| Crystal | Symmetry | Case | Method | Electron work function [eV] |
|---|---|---|---|---|
| Sc$_{3}$RhCo$_{2}$ | P4/mmm, No. 123 | (101)-oriented surface, 11.8 Å slab | HSE06 | 3.41 |
| Li | - | (0001) surface slab, ≈15 Å thick, Li → Ag substitution at the outermost Li sites | r2SCAN | 3.89 |
| LaScC | Pmmn, No. 59 | (010)-oriented surface, 9.2 Å slab | PBEsol | 2.75 |
| Ru$_{2}$PtGa$_{3}$ | Cmmm, No. 65 | (100)-oriented surface, 8.4 Å slab | EV93 | 4.21 |